Formula & System & Functional & Remark & Energy barrier to migrate 10 Å from the most stable site [eV] \\
\hline
additional molybdenum atom in the amorphous Y2O3 matrix & q = +3 e, averaged over the simulation cells & PBEsol on r²SCAN geometries & not checked against measurements; a learned potential made the glass; an electronic state is unsure; a lower path may be missing; the glass settles at the lowest site, which raises the barrier & 4.18 \\
sp²-bonded amorphous BN with a single Ca interstitial & q = 0 e, averaged over the simulation cells & DD-PBE0 on r²SCAN geometries & not checked against measurements; the glass is a bond-switching model; the guest binds to a flaw of the glass in some cells; a lower path may be missing & 2.78 \\
additional rhodium atom in the amorphous MgSiO3 matrix & q = 0 e, averaged over the simulation cells & DD-PBE0 on r²SCAN geometries & not checked against measurements; a learned potential made the glass & 1.93 \\
interstitial Mn impurity in hydrogenated silicon nitride dielectric (amorphous SiN:H, [H] = 20 at.%) & q = 0 e, averaged over the simulation cells & DFT-r2SCAN & not checked against measurements; the glass is a bond-switching model; a lower path may be missing; the guest binds to a flaw of the glass in some cells & 2.58 \\